Formula  Symmetry  System  Theory  Remark  Result  measured
elemental sulfur (S)  Cmcm  at 2 GPa  HSE06+D3  -  calculated direct band gap 1.734 eV  -
AlCoCuNi  Pmmm  -  hybrid DFT (HSE06)  -  net spin moment 0.42 μB/atom  -
Cu6SiZn  P-6m2  -  DFT (r2SCAN)  -  ΔHf -0.07 eV per atom  -
Ba2P  Pnnm  -  DFT (PBEsol)  without LO-TO splitting  ω_max(Γ) 191 cm^-1  -
Ge3S8Sn  P1  -  PET-MAD-S 1.6 (machine-learned potential)  -  ΔHf -0.33 eV per atom  -
BeS  P42/mnm  +3% biaxial strain in the (001) plane  B3PW91  -  calculated band-gap energy 4.88 eV  unstrained BeS (F-43m): band gap = 5.5 eV
Cd3MgSeTe3  R3m  +3.6% shear strain between [11-20] and [0001]  DFT (PBEsol)  -  lowest q = 0 optical phonon frequency ν_opt (minus sign if imaginary) 22.79 cm^-1  -
KNa2CdH5  Immm  on the lattice of KNa2MgH5  DFT (PBEsol)  -  static relative permittivity 15.2  -
Sn3SeTe2  P-3m1  -  DFT (r2SCAN)  -  Voigt–Reuss–Hill shear modulus 30.36 GPa; Young's modulus E in the Hill approximation 74.95 GPa; elastic modulus C11 85.71 GPa; elastic modulus C12 21.68 GPa; elastic modulus C13 34.56 GPa; elastic modulus C33 70.54 GPa  -
Hf2IrPd  Fm-3m  -  hybrid DFT (HSE06)  -  density of electronic states g(E) within roughly 0.2 eV on either side of the Fermi level 0.594 states/eV per atom  -
CaRu2P2  Fmmm  -  DFT (PBEsol)  doubtful: it relaxed to a cell whose proportions differ from the given one's by over 8%  V/N 15.7 Å3/atom  -
AlAsInP  Pmm2  +1.5% uniaxial strain along [001]  rMS-RPBEl  -  calculated direct band gap 1.020 eV  -
Ga4N3P  P-43m  -  DFT (PBEsol)  -  ΔHf -0.33 eV per atom  -
FeNiPt  I4mm  +1.6% biaxial strain in the (110) plane  DFT (r2SCAN)  -  εzz (z normal to the (110) plane) -2.017 %  -
Al2MgO6Zr  P-3m1  -  DFT (r2SCAN)  -  ΔHf -3.21 eV per atom  -
GaSrY  P4/nmm  -  MACE-MPA-0 (machine-learned potential)  -  elastic modulus C44 15.84 GPa; VRH Poisson's ratio 0.268; polycrystalline longitudinal sound velocity 3.707 km s⁻¹; isotropic aggregate VS 2.086 km s⁻¹; θD from elastic constants 216.8 K  -
zinc blende ZnS  F-43m  -2% biaxial strain in the (111) plane  DFT (r2SCAN)  -  lattice parameter a 5.338 Å; density ρ 4.258 g/cm3; nearest-neighbor distance averaged over all atoms 2.308 Å; shortest center-to-vertex distance in the S coordination polyhedron 2.308 Å; maximum distance from S to its first-shell neighbors 2.324 Å; εzz (z normal to the (111) plane) 1.239 %  unstrained ZnS (zinc blende, F-43m): a = 5.42 Å (300 K); unstrained ZnS (α, cubic, F-43m): density = 4.09 g/cm³ (293 K)
Ga2Al2As3Bi  Fmm2  -  DFT (PBEsol)  without LO-TO splitting  ω_max(Γ) 352 cm^-1  -
Ag2CdSnSe4  I-42m  +4.5% biaxial strain in the (110) plane  optB88-vdW  -  calculated band-gap energy 0.00 eV  -
Cs2Rb2BeAs2  R-3m  -  hybrid DFT (HSE06)  -  calculated band-gap energy 1.31 eV  -
PbPd6Sn  Fm-3m  -  DFT (PBEsol)  -  polycrystalline longitudinal sound velocity 4.486 km s⁻¹; isotropic aggregate VS 2.210 km s⁻¹; θD from elastic constants 292.7 K  -
yttrium vanadate (YVO4)  P4/nbm  -  HSE12  -  calculated direct band gap 4.262 eV  YVO4 (I41/amd): band gap = 3.5 eV (host of activated phosphor)
RbAuO2  Cmcm  -  revTPSS  doubtful: it includes the strain energy of another functional's geometry  ΔHf -0.75 eV per atom  -
Cd6S2Se3Te  P3m1  -  DFT-LDA  doubtful: it includes the strain energy of another functional's geometry  ΔHf -0.52 eV per atom  -